Computed values

indium sulfide(0001) slab (No. 167), 5.8 Å thick film by PW91 (remark: doubtful: it includes the strain energy of another functional's geometry) -> surface energy 0.25 J m-2
ordered PbSn2Se1.5Te1.5 (No. 10), Pb-site Ga (GaPb) (next to 2 Se and 4 Te), 1 of 4 replaced by PBEsol -> lattice constant a 7.436 Å, b lattice parameter 4.292 Å, c-axis length 10.70 Å, ⟨d⟩ from the doped site to its 6 NNs 3.019 Å, ΔV/V (per-atom volumes) -2.212 %